compound & symmetry & case & method & remark & result \\
\hline
amorphous Ta2O5 surface bearing 4.7 OH groups per nm² & - & reaction Hacac → acac* + H* (by O-H scission; Hacac = acetylacetone (enol)), 1.27 nm² supercell & ωB97M-V//r2SCAN+rVV10 & not checked against measurements; one patch of a glass that a learned potential made; the product is barely a minimum; the slab has a lower form & reaction energy (from the separated reactants to the adsorbed products) -1.17 eV \\
gaseous SiH2(NiPr2)⁺ & - & singlet, cation of: (diisopropylamido)dihydridosilicon & ωB97X-D3(BJ) & - & Si-H distance (center to ligand) 1.467 Å; Si-N distance 1.633 Å; H-Si-H angle 121 degrees; smallest H-Si-N angle 118 degrees; largest H-Si-N angle 121 degrees \\
Pca2₁ ZrO2 with Zn on 3.12% and W on 3.12% of the cation sites & - & stress-free, Zr30ZnWO64 SQS supercell, one configuration & r2SCAN+rVV10 & - & volume per cation site 33.77 Å³; mean polar displacement of the anions from their fluorite sites 0.280 Å \\
vitreous La2Si2O7 & - & reaction La-O + HF → La-F + H-O of one molecule with one La-O bond, reaction at one typical 2.45 Å bond, where the attacked La has 7 O ligands and the departing O binds 1 Si and 2 La at 97° and 145° to that bond & r2SCAN on r2SCAN+rVV10 geometries & the same calculation in r2SCAN+rVV10 missed its lab check on reaction energies; a learned potential made the glass; other bonds change too; the search is unsure in glasses with a metal; the molecule falls apart with no barrier & reaction energy (from the free gas and the empty glass, negative if favourable) -0.62 eV \\
a-In-Zn-O (cation ratio In:Zn = 1:3) & - & O atom (neighbours Zn at 1.93 Å (which has 4 O), Zn at 2.08 Å (4 O), In at 2.13 Å (4 O), In at 2.48 Å (6 O); 1.81 Å from the defect) at an O vacancy (charge +2; the missing O was bonded to 4 In; nearest metals In at 2.2 Å, In at 2.5 Å, In at 2.6 Å, In at 2.6 Å and Zn at 2.9 Å) & r2SCAN ΔSCF & not checked against measurements; a learned potential made the glass; without the cell's charged background, about 0.2 eV higher per unit of positive charge & core-level O 1s binding-energy shift (relative to its element's mean in the defect-free film) 0.84 eV \\
gas-phase dissociative electron attachment e⁻ + TeH(NHMe) → Te(NHMe) + H⁻ & - & - & ωB97M-V//ωB97X-D3(BJ) & not checked against measurements & thermochemical threshold energy at 0 K 1.78 eV \\
oxygen vacancy in amorphous indium–gallium–zinc oxide (In:Ga:Zn atomic ratio 2:1:1) & - & first shell of O site = 1 In + 2 Ga + 1 Zn, mean, n = 3 sites & HSE06 & a learned potential made the glass; not checked against measurements & lowest single-hop barrier (charge +2, the vacancy moves) 0.76 eV \\
a Si vacancy near the interface of pseudomorphic Si0.75Ge0.25 on Si(001) & - & 3.4 Å into the Si from interface 1, at a site bonded to 4 Si & HISS & one site in one model; the same calculation in HSE06 missed its lab check & transition level above valence band of Si0.75Ge0.25 (-1/-2) 0.93 eV \\
wurtzite GaN & P63mc & Cd on Ga's site & DD-RSH-CAM & - & distance from the Cd atom to its nearest neighbour, N (charge +1) 2.11 Å; displacement of the Cd atom from the lattice site (charge +1) 0.07 Å; distance from the Cd atom to its nearest neighbour, N (charge 0) 2.14 Å; displacement of the Cd atom from the lattice site (charge 0) 0.07 Å; distance from the Cd atom to its nearest neighbour, N (charge -1) 2.16 Å; displacement of the Cd atom from the lattice site (charge -1) 0.02 Å \\
amorphous Ga-Zn oxide (Ga:Zn = 5:1) & - & Ga atom (neighbours O at 1.86, 1.88, 1.89 and 1.90 Å; nearest metal Ga at 2.95 Å; 4.06 Å from the defect) at an O vacancy (charge +1; the missing O was bonded to 3 Ga; nearest metals Ga at 1.9 Å, Ga at 2.1 Å, Ga at 2.2 Å, Zn at 2.9 Å and Ga at 3.0 Å) & LAK on r2SCAN geometries & a learned potential made the glass; it may ionize in a larger cell; this form is never the stable one in HSE06 & net s spin on the atom (in its PAW sphere) 0.007 electrons; net p spin on the atom (in its PAW sphere) 0.004 electrons; net d spin on the atom (in its PAW sphere) 0.001 electrons \\
reaction of [SiO(H2SiO4)(OH)2]²⁻ with H4SiO4 in water to give [SiO(H2SiO4)(H3SiO4)(OH)]²⁻ and H2O & - & ligand, in any protonation state: silicate & DLPNO-CCSD(T)/CBS//B3LYP-D4 plus ωB97M-V/SMD solvation with no outer waters & not checked against measurements, and ωB97M-V/SMD's mean absolute error on binding constants is 8.1 log units & log10 of the equilibrium constant at 25 °C 6.9 \\
diamond (C) & - & Al_C–As_C pair, most stable geometry for each charge state & DD-r2SCAN & - & relaxation volume (charge +2, Fermi level at the valence band top) 17.3 Å³; relaxation volume (charge +2, Fermi level at the conduction band bottom) 19.0 Å³; slope of the formation energy with tensile biaxial strain in the (001) plane (charge +2, Fermi level at the valence band top) -903 meV/%; slope of the formation energy with tensile strain under uniaxial stress along [110] (charge +2, Fermi level at the valence band top, minimum over orientations) -601 meV/%; slope of the formation energy with tensile strain under uniaxial stress along [110] (charge +2, Fermi level at the valence band top, maximum over orientations) -294 meV/% \\
intermediate formed when TaF5 undergoes gas-phase ligand exchange with Al(CH3)2Cl to yield TaClF4 and Al(CH3)2F & - & on the singlet surface, new bonds made with the old ones still present & ωB97X-D3(BJ) & - & Ta-F distance (bond that the reaction breaks) 2.06 Å; Ta-F Mayer bond order (bond that the reaction breaks) 0.50; Al-Cl distance (bond that the reaction breaks) 2.33 Å; Al-Cl Mayer bond order (bond that the reaction breaks) 0.54; Ta-Cl distance (bond that the reaction forms) 2.51 Å; Ta-Cl Mayer bond order (bond that the reaction forms) 0.63 \\
gas-phase reaction Rh(C5Me5)(chd) + NH3 → Rh(NH2)(chd) + C5Me5H & - & chd: 1,3-cyclohexadiene & CCSD(T)//PBE0-D3(BJ) & not checked against measurements & reaction enthalpy at 298 K 217.6 kJ/mol \\
amorphous oxide with a metal composition of In:Ga:Zn = 2:1:2 & - & In atom (neighbours O at 2.08, 2.13, 2.14, 2.14 and 2.16 Å; nearest metal Ga at 3.12 Å; 4.3 Å from the defect) at an O vacancy (charge +1; the missing O was bonded to 1 In and 2 Ga; nearest metals Ga at 1.6 Å, Ga at 2.0 Å, In at 2.5 Å, Zn at 3.4 Å and Zn at 3.5 Å) & LAK on r2SCAN geometries & not checked against measurements; a learned potential made the glass; the structure isn't a minimum in HSE06; it may ionize in a larger cell; the isotropic part lacks core polarization; this form is never the stable one in HSE06 & isotropic ¹¹⁵In hyperfine coupling 67.5 MHz; principal ¹¹⁵In hyperfine value (smallest in size) 65.8 MHz; principal ¹¹⁵In hyperfine value (middle in size) 66.2 MHz; principal ¹¹⁵In hyperfine value (largest in size) 70.4 MHz \\
bare Cu(111) & - & MoO2Cl2 adsorbed on a full inhibitor layer of ethanol (bound by EtOH → C2H5O* + ½ H2; 4.7 per nm²), less one molecule per cell,, 1.48 nm² cell & transition-state theory on rev-vdW-DF2//r2SCAN+rVV10 & not checked against measurements; a better pose may have been missed; the inhibitors move aside, over an unknown barrier; with estimated vibrations & Arrhenius activation energy of molecular desorption (400 °C) 1.18 eV; log10 of the rate constant of molecular desorption in s⁻¹ (250 °C) 6.0; log10 of the rate constant of molecular desorption in s⁻¹ (400 °C) 8.6; log10 of the rate constant of molecular desorption in s⁻¹ (550 °C) 10.2 \\
perovskite CaTiO3 with 3 Sn for Ti in 8 formula units & - & one quasi-random cell, stress-free, space group P1 & r2SCAN+rVV10 & not checked against measurements & effective coordination number of Sn 6; largest displacement of Sn from its ideal site 0.01 Å; mean bond length of Ti 1.958 Å; shortest bond of Ti 1.881 Å; effective coordination number of Ti 5.8; largest displacement of Ti from its ideal site 0.09 Å \\
tin–lead neutral-atom pair in isolation & - & lowest state found, a positive value means Pb is the positive end of the dipole & scalar-relativistic r2SCAN & - & dipole moment (0.4 Å apart) -2.10 D; dipole moment (0.45 Å apart) 0.52 D; dipole moment (0.5 Å apart) 3.01 D; dipole moment (0.6 Å apart) 0.44 D; dipole moment (0.7 Å apart) -0.13 D; dipole moment (0.8 Å apart) 0.71 D \\
magnesium oxide MgO & Fm-3m, No. 225 & P_O, 1E20 defects/cc, defect charge -1, free-carrier scattering off & r2SCAN + T-matrix and Boltzmann transport & this method missed its lab check on dopants that give free carriers & lattice thermal conductivity at 300 K (with only the defect's mass change) 51.4 W/(m K) \\
clean monoclinic ZrO2(-111) surface & - & reaction Zr* + Hacac(g) → Zr(acac)* + H* (on O) at a top Zr atom (originally bonded to 6 O), 1.33 nm² surface cell & rev-vdW-DF2//r2SCAN+rVV10 & not checked against measurements & reaction energy of the ligand's uptake -2.25 eV \\
reaction MoO2(acac)2* → MoO(acac)2* + O* on Mo(110) precovered with 9.1 H per nm² & - & 1.75 nm² cell, acac: acetylacetonate & harmonic transition-state theory on r2SCAN+rVV10//rev-vdW-DF2 & the same calculation in rev-vdW-DF2 missed its lab check on clean surfaces' barriers; the barrier may be too high, as the path starts above the reactants' lowest state; only an estimate, as no saddle converged; may be too fast, as any rise to the separated fragments isn't counted & log10 of the forward rate constant in s⁻¹ (200 °C) 5.6; log10 of the forward rate constant in s⁻¹ (300 °C) 6.9; log10 of the forward rate constant in s⁻¹ (400 °C) 7.7; log10 of the reaction probability per collision from the gas (300 °C, if the layer doesn't block it) 0.0 \\
polar orthorhombic (Pca21) HfO2 with Sr on 6.25% of the cation sites and compensating vacancies on 3.12% of the O sites & - & (001) film at +2% biaxial strain, one quasi-random Hf30Sr2O62 cell & r2SCAN+rVV10 & - & density 9.786 g/cm³; effective polar phonon frequency 275 cm-1 \\
surface reaction CH3C(CH3)OH_ads → CH3C(CH2)OH_ads + H_ads on single-crystal Ir(111) & - & - & RPBE//rev-vdW-DF2 & - & activation barrier from the adsorbed reactant 0.58 eV \\
the reaction Ta(CH3O)4* → Ta(CH3O)3* + CH3O* on Si-terminated TaSi2(10-12) & - & - & r2SCAN+rVV10//rev-vdW-DF2 & this method puts whole depositions too far uphill; the surface itself rearranges & reaction energy (each species adsorbed separately) -0.35 eV \\
pristine Ru(0001) & - & reaction HfCl4 → HfCl3* + Cl* at a full inhibitor layer of benzenethiol (bound by PhSH → C6H5* + S* + ½ H2; 1.9 per nm²), 1.57 nm² supercell & rev-vdW-DF2//r2SCAN+rVV10 & not checked against measurements; the inhibitors move aside, over an unknown barrier & reaction energy (from the separated reactants to the adsorbed products) -0.48 eV \\
3C-SiC & F-43m & Ba on C's site, with the pure elements as reservoirs & HSE06 & not checked against measurements & formation energy with Fermi level in mid gap 11.13 eV; most stable charge with Fermi level in mid gap 2 e; formation energy with Fermi level at valence band top (charge +4) 7.00 eV; formation energy with Fermi level at valence band top (charge +3) 7.82 eV; formation energy with Fermi level at valence band top (charge +2) 8.91 eV; formation energy with Fermi level at valence band top (charge +1) 10.56 eV \\
amorphous SiO2 surface bearing 4.1 OH groups per nm² & - & reaction O-H* + MoO2Br2 → O-MoO2Br* + HBr at a full inhibitor layer of bis(dimethylamino)dimethylsilane (bound by SiMe2(NMe2)2 + H* → SiC4H12N* + C2H7N; 2.1 per nm²), less one molecule per cell,, 1.45 nm² surface unit cell, gas-phase pressure of 10 Pa & transition-state theory on r2SCAN+rVV10 & not checked against measurements; a higher saddle may lie on the way; an unconfirmed saddle; one patch of a glass that a learned potential made; the reference layer relaxed to a lower form; the slab has a lower form; with estimated vibrations & Arrhenius activation energy of the reaction from the adsorbed state (400 °C) 0.71 eV; log10 of the prefactor of the reaction from the adsorbed state in s⁻¹ (400 °C) 12.9; log10 of the rate constant of the reaction from the adsorbed state in s⁻¹ (400 °C) 7.6; log10 of the reverse rate constant in s⁻¹ (400 °C) 10.4; log10 of the reaction probability per collision (400 °C) -4.5 \\
monoclinic HfO2 & P21/c & F on O's site, threefold O site, charge +1, no free-carrier scattering, 1e20 defects/cm³, averaged over directions & PBEsol (partly with r2SCAN force constants) + T-matrix and Boltzmann transport & the same calculation in r2SCAN missed its lab check on dopants that give free carriers; the defect's scattering is probably a little low; the host's anharmonic force constants fit less well than usual & reduction of the lattice thermal conductivity at 300 K 3.9 %; added thermal resistivity at 300 K 3.1 m K/kW \\
Pca2₁ Hf0.5Zr0.5O2 with Y on 12.5% and W on 6.25% of the cation sites & - & stress-free, Hf13Zr13Y4W2O64 SQS supercell, one configuration & HSE06 & not checked against measurements & Hill bulk modulus 178 GPa; Hill shear modulus 95 GPa \\
the aqueous cleavage of the In-P bond of In(OH)2(H2O)-PH2 (a cluster model of InP) by water & - & 3 further explicit waters, in pure water, hydrolysis & DLPNO-CCSD(T)/CBS//B3LYP-D4 plus ωB97M-V/SMD solvation & this method missed its lab check; rough, as its top isn't a saddle; the metal has fewer neighbors than in many solids, so may react far more easily than its film; the metal may hold too few waters; ωB97M-V's barriers on metals are below measured ones & Gibbs energy barrier at 25 °C (largest rise from the reactants or any minimum reached first) 99.9 kJ/mol; log10 of the Eyring rate per bond in s⁻¹ (25 °C, in pure water) -4.7 \\
rupture of the silicon–oxygen bond of the low-k organosilicate model compound Si(OSiH3)2(CH3)-OSiH3 by the F⁻ anion in an aqueous medium & - & 3 additional explicit water molecules, 1 M etchant, associative mechanism & PBE0-D3(BJ)/SMD//B3LYP-D4 & this method missed its lab check & Gibbs energy barrier at 25 °C (largest rise from the reactants or any minimum reached first) 86.2 kJ/mol; log10 of the Eyring rate per bond in s⁻¹ (25 °C, 1 mol/L of etchant) -2.3 \\
gas-phase reaction Zr(OEt)4 → Zr(OH)(OEt)3 + C2H4 & - & - & ωB97M(2)//PBE0-D3(BJ) & not checked against measurements & reaction enthalpy at 298 K 65.0 kJ/mol \\